tetragonal rutile SnO2, (110) biaxial strain, ε = +0.75% | DFT (LDA) | hole mass (harmonic mean over directions) 1.393 m_e | energy relative to the unstrained cell 2.193 meV/atom | mean in-plane stress, positive in tension 3.767 GPa
4H-Ge (space group P63/mmc) | PET-MAD-S 1.6 (machine-learned potential) | lowest optical phonon at the zone centre (negative if imaginary) 47.87 cm⁻¹
RhCo (space group R-3m, #166) | DFT (PBE) | formation energy 0.07 eV/atom
GeIn2Sb2Te7 (space group P3m1, #156) | MACE-MPA-0 (machine-learned potential) (remark: doubtful: it includes the strain energy of another functional's geometry) | formation energy -0.20 eV/atom